Computed values

Task: estimate the MACE-MPA-0 (machine-learned potential) result for Sc2GaAlN4(110) surface [P4/mmm] (8.7 Å film).
Answer: surface energy 0.87 J/m²

Q: What does r2SCAN+SOC give for CdSb-type ZnSb(001) surface (4.0 Å film) (remark: doubtful: it includes the strain energy of another functional's geometry)?
A: The surface energy is 0.43 J/m².

Task: estimate the PBEsol result for Au(111) surface [Im-3m] (8.4 Å film).
Answer: surface energy 1.21 J/m²
When Au (fcc, Fm-3m) is measured, the mean surface energy is 1.4 J/m².

Task: estimate the PET-OMAD-S (machine-learned potential) result for Pd5PtGe3(010) surface [Amm2] (17.3 Å film).
Answer: surface energy 1.46 J/m²

Task: estimate the PET-OMat-S (machine-learned potential) result for TaW2N3(11-20) surface [P-6m2] (5.8 Å film).
Answer: surface energy 1.83 J/m²

Task: estimate the WC result for rutile VO2(001) surface [P42/mnm] (7.0 Å film).
Answer: surface energy 1.59 J/m²

Q: What does EAM (force field) give for PtNi3(110) surface [P4/mmm] (5.6 Å film)?
A: The surface energy is 2.22 J/m².

Task: estimate the LDA result for B2 FeAl(110) surface (8.3 Å film) (remark: doubtful: it includes the strain energy of another functional's geometry).
Answer: surface energy 2.52 J/m²

Task: estimate the PBE result for ordered ZnS0.5Se0.5(11-20) surface [P3m1] (3.9 Å film).
Answer: surface energy 0.24 J/m²

Q: What does SevenNet-0 (machine-learned potential) give for C49 ZrSi2(001) surface (3.7 Å film)?
A: The surface energy is 1.77 J/m².

Task: estimate the PBE result for Mg2Zn(001) surface [C2/c] (12.5 Å film).
Answer: surface energy 0.58 J/m²

Q: What does PET-OMAD-S (machine-learned potential) give for alpha-CuInSe2(110) surface (12.2 Å film)?
A: The surface energy is 0.37 J/m².

Task: estimate the PET-OMAD-S (machine-learned potential) result for Hf3CN2(10-10) surface [P6322] (4.7 Å film).
Answer: surface energy 2.98 J/m²

Task: estimate the PBE result for MoAl5(10-10) surface [P6322] (8.5 Å film).
Answer: surface energy 1.91 J/m²

Task: estimate the PBEsol result for LiRuGa2(110) surface [Fm-3m] (8.6 Å film) (remark: doubtful: it includes the strain energy of another functional's geometry).
Answer: surface energy 1.16 J/m²

Task: estimate the r2SCAN result for V3GeN(110) surface [Cmcm] (11.5 Å film).
Answer: surface energy 2.36 J/m²

Q: What does PBEsol give for the (111) surface of Fe [Fm-3m] (3.9 Å film) (remark: doubtful)?
A: The surface energy is 2.91 J/m².
When Fe (Im-3m) is measured, the mean surface energy is 1.95 J/m².

Q: What does MACE-MPA-0 (machine-learned potential) give for orthorhombic CrB(001) surface (8.7 Å film)?
A: The surface energy is 3.62 J/m².

Task: estimate the PET-MAD-S 1.6 (machine-learned potential) result for Ta2MoSi6(001) surface [C222] (19.6 Å film).
Answer: surface energy 2.32 J/m²

Q: What does revTPSS give for ScTaO4(010) surface [P-1] (5.1 Å film) (remark: doubtful: it includes the strain energy of another functional's geometry)?
A: The surface energy is 1.91 J/m².

Task: estimate the PBE result for the (11-20) surface of AuCuSn2 [P-3m1] (4.3 Å film).
Answer: surface energy 0.62 J/m²

Q: What does WC give for PtAuSn8(100) surface [C222] (9.7 Å film) (remark: doubtful: it includes the strain energy of another functional's geometry)?
A: The surface energy is 0.83 J/m².

Task: estimate the rigid-ion Morse (force field) result for MgO(001) surface [Fm-3m] (10.5 Å film).
Answer: surface energy 1.11 J/m²
Experiment gives it a surface energy of 1.2 J/m² (rock-salt, (001) face).

Q: What does PBE give for the (010) surface of TaMo [Cmmm] (7.0 Å film)?
A: The surface energy is 2.63 J/m².